compound, symmetry, theory, splitting between the lowest and next conduction bands at the conduction band minimum [eV], minimum VB1–VB2 splitting over states near the VBM [eV], minimum eigenvalue of the hole effective-mass tensor [m0], hole effective mass in the heaviest direction [m0], depth of the highest opposite-spin valence state below the valence band maximum [eV], splitting between the top two valence bands at the VBM [eV]
SrLiBS3, Pnma, r2SCAN meta-GGA, 0.50, 0.00, 0.68, 6.62, 0.00, 0.05
Al3CuAs2Se2, P-4m2, r2SCAN+rVV10, 0.11, 0.00, 0.80, 2.25, 0.00, 0.00